crystal  case  functional  remark  ETS relative to the separated reactants [eV]  ETS − EIS, with the adsorbed state as initial state (IS) [eV]  change in transition-state energy on inhibition, inhibited minus uninhibited, most favourable site on each surface [eV]
amorphous SiO₂ surface with an OH density of 4.1 nm⁻²  reaction O-H* + Ru(C6H6)(chd) → O-Ru(C6H6)(chd·H)* (Ru(C6H6)(chd) = (benzene)(1,3-cyclohexadiene)ruthenium) at a full inhibitor layer of bis(dimethylamino)dimethylsilane (bound by SiMe2(NMe2)2 + H* → SiC4H12N* + C2H7N; 2.1 per nm²), less one molecule per cell,, 1.45 nm² supercell  ωB97M-V//r²SCAN+rVV10  not checked against measurements; from a constrained structure, not a true saddle; one patch of a glass that a learned potential made; the reference layer relaxed to a lower form; the slab has a lower form  1.17  2.11  1.49